[RPBE on rescaled r2SCAN geometries] ruthenium(IV) oxide (P4₂/mnm), P bound to the Ru vacancy, P next to 6 O (remark: not checked against measurements; run without spin, though r2SCAN would give the crystal moments): interstitial P–vacancy binding energy without zero-point correction (positive = attractive) = 3.89 eV, zero-point-corrected vacancy binding energy E_bind of interstitial P (ZPE from r2SCAN, positive when binding is favorable) = 3.93 eV